DFT results

tetragonal NiCu2 (001) surface [I4/mmm, No. 139], slab thickness = 21.1 Å by PBE (remark: doubtful: it includes the strain energy of another functional's geometry) => surface energy γ 1.45 J m⁻²